DFT results

When InGa3Al4O12 (R3, rhombohedral) is calculated with PBEsol (remark: doubtful: the cell and its end members may not have kept one structure), the energy of mixing ΔE_mix (reference states: GaAlO3 and InAlO3, both in space group R3c) is 15.49 meV per atom.
When InGaAl2O6 (R3) is calculated with RPBE (remark: doubtful: it includes the strain energy of another functional's geometry), the energy of mixing ΔE_mix (reference states: GaAlO3 and InAlO3, both in space group R3c) is 9.234 meV per atom.